{"formula": "CrNbCN", "sg": "R3m", "xc": "HSE12s", "calculated bandgap [eV]": 0.00}
{"formula": "TiCo2Al", "sg": "Imm2", "case": "(100) surface, 4.6 Å film", "xc": "r²SCAN", "remark": "doubtful", "calculated bandgap [eV]": 0.00}
{"formula": "tetragonal indium vanadate (InVO4)", "sg": "I4_1/a", "xc": "HSE", "calculated bandgap [eV]": 3.20}
{"formula": "RuCo2CuAl4", "sg": "I4/mmm", "case": "(100) surface, 3.9 Å film", "xc": "HSE03", "calculated bandgap [eV]": 0.00}
{"formula": "tetragonal Y3Cu (110)", "sg": "P4/mmm", "case": "d_slab = 9.8 Å", "xc": "r²SCAN", "calculated bandgap [eV]": 0.00}
{"formula": "orthorhombic MoRh2 (100)", "sg": "Pnma", "case": "d_slab = 9.4 Å", "xc": "HSE", "calculated bandgap [eV]": 0.00, "observed": "bulk MoRh2 (ε, hexagonal, P63/mmc): band gap 0 eV (a metal, no gap)"}
{"formula": "tetragonal Ta2Mo", "sg": "I4/mmm", "xc": "r2SCAN+SOC", "calculated bandgap [eV]": 0.00}
{"formula": "tetragonal potassium borohydride (100)", "case": "d_slab = 7.0 Å", "xc": "HISS", "calculated bandgap [eV]": 6.83}
{"formula": "Ga2BN2P", "sg": "Imm2", "case": "(100) surface, 8.0 Å film", "xc": "r²SCAN", "calculated bandgap [eV]": 1.65}
{"formula": "orthorhombic Au2Al (010)", "sg": "Cmc2_1", "case": "d_slab = 17.7 Å", "xc": "HSE", "calculated bandgap [eV]": 0.00, "observed": "bulk Au2Al (phase not stated): band gap 0 eV (metallic, no gap)"}
{"formula": "tetragonal Hf4CN (110)", "sg": "I4_1md", "case": "d_slab = 10.7 Å", "xc": "HSE12s", "calculated bandgap [eV]": 0.00}
{"formula": "MgGaAlSe3Te", "sg": "P1", "xc": "GGA-PBEsol", "calculated bandgap [eV]": 1.85}